Simulation summary

When Ge3Si (Pm, no. 6) is calculated with DD-PBE0+SOC, the computed widest DOS gap near the Fermi level E_F is 0.551 eV and the computed energy separation between the highest filled and lowest empty states is 0.551 eV.

When I substituting for Cl (site 1 of 2) in Rb4HCl3 (Cmmm) (1 in 12) is calculated with HSE06, the computed widest DOS gap near the Fermi level E_F is 4.675 eV and the computed energy separation between the highest filled and lowest empty states is 4.675 eV.

We ran r2SCAN on the (010) face of PdNbSi (Pnma, no. 62) (thickness t = 3.7 Å) and found that its γ_surf is 2.18 J m-2.

We ran v2-sregTM on RuK2Br6 (C2/m, no. 12) and found that its largest atomic spin magnetic moment is 1.464 μ_B.

When LiLa2TaO6 (R-3) is calculated with HISS+SOC, the computed smallest direct gap is 6.534 eV and the m_h* (harmonic average over directions) is 1.301 m_e.

We ran r2SCAN+SOC on Ga3Cu3TiHf2 (Amm2, no. 38) and found that its computed band gap E_g is 0.00 eV.

We ran PET-OMat-S (machine-learned potential) on N at the S position in pyrite-type RuS2 (sublattice concentration 1/16) and found that its substitution energy E_sub is 2.41 eV.

We ran SCAN+rVV10 on S on a lattice site (site 1 of 2) in 2H graphite (C) (sublattice concentration 1/48) (remark: doubtful: the cell's symmetry or starting geometry may have kept it from a lower structure) and found that its substitution energy E_sub is 5.35 eV.

When Hf at the Ta position in TaYGe (I4/mmm, no. 139) (sublattice concentration 1/10) is calculated with HSE06, the DOS within ~0.4 eV of E_F is 0.691 states/eV per atom.

We ran HSE12s on the (100) surface of W3Mo (I4/mmm) (6.7 Å film) (remark: doubtful: it includes the strain energy of another functional's geometry) and found that its γ_surf is 3.83 J m-2.

We ran PBEsol on CuAu3 (R-3m, no. 166) and found that its computed band gap E_g is 0.00 eV. Experiment gives CuAu3 (ordered L1_2, Pm-3m) a band gap of 0 eV (metallic, no gap).

We ran PBEsol on a neutral Cr vacancy in Al8Cr4Lu (I4/mmm, no. 139) (26-atom supercell, elemental reference states) (remark: doubtful) and found that its formation energy is 1.41 eV.

We ran PBEsol on the (001) face of IrK2Br6 (C2/m, no. 12) (thickness t = 5.9 Å) and found that its DOS within ~0.2 eV of E_F is 0.726 states/eV per atom, its spin polarization near the Fermi level is -70.09 % and its largest atomic spin magnetic moment is 0.546 μ_B.

We ran TASK on Mn substituting for V (next to 3 C and 3 N) in Zr4V2C3N3 (P3m1) (1 in 6) and found that its DOS within ~0.4 eV of E_F is 0.312 states/eV per atom, its spin polarization near the Fermi level is 33.71 %, its cell spin magnetic moment is 9.796 μ_B and its largest atomic spin magnetic moment is 3.373 μ_B.

We ran HSE06 on Cd substituting for Ti in Ti2Pd3 (C2/m) (1 in 12) and found that its DOS within ~0.4 eV of E_F is 0.482 states/eV per atom.

When Nb at the W position in WCrN2 (Cm, no. 8) (sublattice concentration 1/8) is calculated with HSE06, the DOS within ~0.4 eV of E_F is 0.156 states/eV per atom, the spin polarization near the Fermi level is -0.15 %, the cell spin magnetic moment is 0.883 μ_B and the largest atomic spin magnetic moment is 3.019 μ_B.

When TaGeTe4 (Cmc21, no. 36) is calculated with MS-PBEl, the DOS within ~0.4 eV of E_F is 0.396 states/eV per atom.

When La2ZnIrO6 (P21/c) is calculated with HSE12s, the magnetic moment is 0.10 Bohr magnetons per atom.

We ran SevenNet-l3i5 (machine-learned potential) on Co7Rh3 (Amm2, no. 38) and found that its mean atomic volume is 11.9 Å³/atom.

When the (100) face of Cu2AgMg (I-4m2, no. 119) (thickness t = 3.8 Å) is calculated with r2SCAN+D4, the workfunction is 3.74 eV.

When Na at the Zn position in LN-type TiZnO3 (sublattice concentration 1/8) is calculated with PBEsol, the substitution energy E_sub is 1.12 eV.

We ran vdW-DF2 on Co at the Ag position in AgScBaS2Se (Cmcm, no. 63) (sublattice concentration 1/6) (remark: doubtful: it includes the strain energy of another functional's geometry) and found that its substitution energy E_sub is 0.02 eV.

When the (110) face of InNiPdY (F-43m, no. 216) (thickness t = 9.3 Å) is calculated with PBEsol+DMFT, the largest persistent d-electron local moment in the paramagnet is 0.091 μ_B, the largest instantaneous d-electron local moment is 0.982 μ_B and the quasiparticle mass enhancement is 1.165.

We ran r2SCAN+rVV10 on the (100) surface of K3NiO2 (P42/mnm) (9.0 Å film) and found that its IP is 1.90 eV.